Computed values

(010)-oriented O10 Te1 V2 Zn3 surface in P21/c, slab: large; DFT (r2SCAN); adsorption energy of H2O by the try's functional: -1.60 eV
(010)-oriented Ba2 Mg1 O3 surface in C2/c; DFT (r2SCAN); adsorption energy of H2O by the try's functional: -1.13 eV
ferberite (ferrous tungstate), (010) slab; DFT (r2SCAN); adsorption energy of H2O by the try's functional: -0.89 eV
(110)-oriented Cd1 Sb2 surface in I4122; r²SCAN+rVV10; adsorption energy of H2O by the try's functional: -0.59 eV